* Ru(CO)3 + GeH4 → RuH(GeH3)(CO)3 (gas phase, oxidative addition): ωB97X-D3(BJ) Hirshfeld charge on the Ru in the first reactant 0.20 e, Ge-H distance (reacting bond in the second reactant) 1.53 Å, Ge-H Mayer bond order (reacting bond in the second reactant) 0.96, Hirshfeld charge on the Ge in the second reactant 0.24 e